Crystal	Symmetry	Functional	Remark	Energy of mixing from InGa2AlP4 and SbGa2AlP4 in the Amm2 structure [meV/atom]
monoclinic In2SbGa6Al3P12	C2, no. 5	GFN1-xTB (tight binding)	doubtful: the cell and its end members may not have kept one structure	2.964